Calculations on the initial uptake of Mo(CO)6 with no inhibitor on bare NiAl(110) versus amorphous SiO2 with 4.1 OH per nm² (precursor at 10 Pa) with transition-state theory on rev-vdW-DF2//r2SCAN+rVV10 (no better than guessing on published processes) (remark: this method missed its lab check on sticking probabilities; first steps on ideal surfaces, not a film's selectivity; one patch of a glass that a learned potential made; the limits are for a further step that takes 1 s or no time; the slab has a lower form; this approach missed its lab check on selectivity) yield a lower bound on log10 of the NiAl(110):SiO2 uptake-rate ratio at 250 °C of 6.1, a lower bound on log10 of the NiAl(110):SiO2 uptake-rate ratio at 350 °C of 3.0, an upper bound of the log10 uptake-rate ratio of NiAl(110) to SiO2 at 250 °C of 7.9 and an upper bound of the log10 uptake-rate ratio of NiAl(110) to SiO2 at 350 °C of 6.3.